r2SCAN+D3(BJ) gives InGaSTe (R3m) a hole effective mass (harmonic mean over directions) of 0.306 m0.

DFT-r2SCAN gives RbLiGeF6 (P312) (remark: doubtful) a hole effective mass (harmonic mean over directions) of 7.917 m0.